DFT results

[r²SCAN+U] Pu2ClF4 in R-3m: real part of the dielectric constant at a wavelength of 633 nm = 3.7, ε2 at 633 nm = 0.18
[DFT-r2SCAN] Ni2NbSb in P63/mmc: real part of the dielectric constant at a wavelength of 633 nm = 17, ε2 at 633 nm = 27
[r²SCAN+rVV10] Bi3Sb2Te2 in C2/m: real part of the dielectric constant at a wavelength of 633 nm = 8.7, ε2 at 633 nm = 35
[DFT-r2SCAN] Ag2Sn2Bi in P4/mbm: real part of the dielectric constant at a wavelength of 633 nm = -28, ε2 at 633 nm = 25
[DFT-r2SCAN] EuTiN2 in Pmmn: real part of the dielectric constant at a wavelength of 633 nm = 6.9, ε2 at 633 nm = 3.1
[DFT-r2SCAN] V2W3Cr2 in R-3m: real part of the dielectric constant at a wavelength of 633 nm = 3.2, ε2 at 633 nm = 29
[DFT-r2SCAN] Pd8AuBi2 in Imm2: real part of the dielectric constant at a wavelength of 633 nm = -7.1, ε2 at 633 nm = 21
[DFT-r2SCAN] Zr2Ti5NbCo2 in P4/mbm: real part of the dielectric constant at a wavelength of 633 nm = -2.3, ε2 at 633 nm = 28
[DFT-r2SCAN] La2RhCuZn4 in Amm2: real part of the dielectric constant at a wavelength of 633 nm = 0.72, ε2 at 633 nm = 20
[DFT-r2SCAN] Mn2Al in Cmcm: real part of the dielectric constant at a wavelength of 633 nm = 1.2, ε2 at 633 nm = 19
[DFT-r2SCAN] PtAuSn2 in Pmmn: real part of the dielectric constant at a wavelength of 633 nm = -5.5, ε2 at 633 nm = 23
[DFT-r2SCAN] CuS2 in Pa-3: real part of the dielectric constant at a wavelength of 633 nm = 0.66, ε2 at 633 nm = 1.2